Calculated properties

Formula  Symmetry  Theory  Theoretical energy band gap [eV]
ordered Sc0.25In0.25Al0.5N  C2/m, no. 12  LAK  2.6